DFT results

Q: What does PBEsol give for Al3Pt2 in No. 164?
A: The ρ × λ parallel to the c axis is 27.85 10⁻¹⁶ Ω m².